DFT results

A neutral In vacancy defect (v_In) in MnAu5In (P4/mmm, no. 123) (supercell of 28 atoms) was studied in HSE06, where its density of states within about 0.4 eV of the Fermi energy equals 0.293 states/eV per atom, its net magnetic moment of the simulation cell (spin only) equals 19.08 μ_B and its maximum site-projected spin moment equals 4.610 μ_B.
Cs2PtIClBr2 (Pm) was studied in r2SCAN+D3(BJ) (remark: doubtful), where its electron effective mass m* equals 0.76 m0.
Within BLYP, Mg2IrZn2(001) surface (C2/c, no. 15) (13.2 Å slab) (remark: doubtful: it includes the strain energy of another functional's geometry) is found to have a surface energy per unit area of 0.98 J/m2.
Ta2Ti3NbW8Cr2 (Pm) was studied in r2SCAN, where its mean atomic volume equals 15.7 Å^3/atom.
Within HSE06, Cs4Mg2Pb2As3P (Fmm2, no. 42) (remark: doubtful: it includes the strain energy of another functional's geometry) is found to have an excess enthalpy over a mechanical mixture of P-4m2 Cs2MgPbP2 and P-4m2 Cs2MgPbAs2 of 1.210 meV per atom.
Within optB88-vdW, a Ru substitutional on Ir (Ru_Ir) in SrIr2Ge2 (I4/mmm, no. 139) (sublattice concentration 1/10) is found to have a density of states within about 0.4 eV of the Fermi energy of 0.294 states/eV per atom.
LaRh3In4 (Im-3m, no. 229) was studied in HSE06 (remark: doubtful: it includes the strain energy of another functional's geometry), where its formation energy equals -0.07 eV/atom.
Within optB86b-vdW, a neutral Ge-on-Pd antisite in PdGeTe (P213) (24-atom cell) is found to have a density of states within about 0.4 eV of the Fermi energy of 0.369 states/eV per atom.
Within r2SCAN+SOC, the (100) surface of CsLi2Sb (Pmmn) (4.8 Å film) is found to have an E_vac − E_CBM of 1.52 eV.
An In substitutional on Si (In_Si) (site 1 of 2) in MgBeSi2P4 (I-4, no. 82) (sublattice concentration 1/10) was studied in r2SCAN, where its lattice parameter along the a axis equals 5.352 Å, its lattice parameter c equals 10.64 Å, its average of the 4 shortest interatomic distances from the doping site equals 2.501 Å and its relative change in mean atomic volume equals 1.781 %.
Within r2SCAN, HHgOF (Pmn21) is found to have a density of 7.853 g/cm^3, an average nearest-neighbor distance of 1.485 Å, a lattice parameter along the a axis of 3.632 Å, a b-axis lattice constant of 5.681 Å, a lattice parameter c of 4.849 Å and an average nearest-neighbor distance around Hg (CN = 6) of 2.371 Å.
Ba2H3I(11-20) surface (P-3m1, no. 164) (6.7 Å slab) was studied in PBEsol, where its surface energy per unit area equals 0.43 J/m2.
Within TASK, WMoS2Te2 (Pm, no. 6) is found to have an absorption edge at α = 10 μm⁻¹ of 1.680 eV, a power reflection coefficient at 589 nm of 41.37 %, a refractive index n (λ = 589 nm) of 4.325, an extinction coefficient k at 589 nm of 1.074, a refractive index n (λ = 193 nm) of 1.717 and an extinction coefficient k at 193 nm of 2.217.
Within optPBE-vdW, MnFeAl2(110) surface (Fm-3m, no. 225) (4.1 Å slab) is found to have a surface energy per unit area of 1.69 J/m2.
Within r2SCAN, a Cl substitutional on S (Cl_S) (site 5 of 5) in HgZn5S5Se (P3m1, no. 156) (sublattice concentration 1/20) is found to have a lattice parameter along the a axis of 3.904 Å, a lattice parameter c of 19.45 Å, an average of the 4 shortest interatomic distances from the doping site of 2.582 Å and a relative change in mean atomic volume of 1.488 %.
Within r2SCAN+D3(BJ), a neutral He interstitial (He_i) in Ag2Cu (P4/mmm, no. 123) (Ag-rich case, periodic cell with 24 atoms) is found to have a defect formation enthalpy ΔHf of 3.08 eV.
A Co substitutional on Mn (Co_Mn) in Mn3Al10 (P6_3/mmc, no. 194) (sublattice concentration 1/6) was studied in TM, where its density of states within about 0.4 eV of the Fermi energy equals 0.454 states/eV per atom, its spin polarization around the Fermi energy equals -3.39 %, its net magnetic moment of the simulation cell (spin only) equals 7.156 μ_B and its maximum site-projected spin moment equals 1.672 μ_B.
Within PET-OMat-S (machine-learned potential), TiSn2S6 (P-31m, no. 162) (remark: doubtful: it includes the strain energy of another functional's geometry) is found to have a formation energy of -0.61 eV/atom.
Within HSEsol, SrPd2Ga(10-10) surface (P6_3/mmc, no. 194) (7.5 Å slab) (remark: doubtful: it includes the strain energy of another functional's geometry) is found to have a surface energy per unit area of 1.21 J/m2.
Within BLYP, Heusler Ni2CuSb(110) surface (10.4 Å slab) is found to have a density of states within about 0.2 eV of the Fermi energy of 0.810 states/eV per atom.
Within r2SCAN, Sc2Ti2Ge2N (I4/mmm, no. 139) is found to have a density of states within about 0.2 eV of the Fermi energy of 0.766 states/eV per atom.
A Zr substitutional on Hf (Zr_Hf) (site 3 of 3) in Hf5TaC4N2 (P-3m1, no. 164) (sublattice concentration 1/15) was studied in MS1 (remark: doubtful: it includes the strain energy of another functional's geometry), where its substitution energy equals 0.05 eV.
Rb2NiBr5 (I4mm) was studied in r2SCAN, where its maximum site-projected spin moment equals 0.916 μ_B.
Hf6N5(110) surface (C2/m, no. 12) (9.1 Å slab) was studied in SOGGA, where its density of states within about 0.2 eV of the Fermi energy equals 0.434 states/eV per atom.
Within HSE06, Pb substituting for Ag in La3Ag2Al7 (R-3m) (1 in 8) is found to have a density of states within about 0.4 eV of the Fermi energy of 0.294 states/eV per atom.
A neutral H interstitial (H_i) in HfRh2Zn (Fm-3m, no. 225) (supercell of 32 atoms) was studied in r2SCAN, where its density of states within about 0.4 eV of the Fermi energy equals 0.315 states/eV per atom.
The (10-10) surface of Y3NiSn5 (P-62m) (6.6 Å film) was studied in PBEsol, where its computed energy gap equals 0.00 eV.
Within LDA, HgGa2Se2(010) surface (C2/m, no. 12) (9.3 Å slab) is found to have an E_vac − E_CBM of 4.47 eV.
V2PtSi2(100) surface (P4/mbm, no. 127) (12.4 Å slab) was studied in HSE06 (remark: doubtful: it includes the strain energy of another functional's geometry), where its surface energy per unit area equals 1.36 J/m2.
CoRh2Se3S (R-3m, no. 166) was studied in PBEsol, where its mean atomic volume equals 17.3 Å^3/atom.
Within PBEsol, an Al substitutional on B (Al_B) in CaB12Sn (Fm-3m, no. 225) (sublattice concentration 1/48) is found to have a computed E_gap (HOMO-LUMO) of 0.000 eV.
A Mg substitutional on Si (Mg_Si) in TaSi2 (P3_212, no. 153) (sublattice concentration 1/18) was studied in MN15-L, where its density of states within about 0.4 eV of the Fermi energy equals 0.267 states/eV per atom.